DFT results

crystal	case	functional	remark	E_d − E_C (filled KS defect level), q = 0 [eV]
V_O in a-In-Ta-O (In:Ta = 5:1)	site-averaged value	HSE06 (relaxed in HSE06)	a learned potential made the glass; probably too shallow; leaves out levels buried in the valence band, so may be too shallow; some of its traps are shallow in r2SCAN, and may ionise in a larger cell	-1.38
oxygen vacancy in amorphous In–W–Zn–O (In:W:Zn = 3:1:2)	O site adjacent to 2 × In, average of 3 such sites	HSE06	a learned potential made the glass; probably too shallow; leaves out levels buried in the valence band; some of its traps are shallow in r2SCAN, and may ionise in a larger cell	-1.44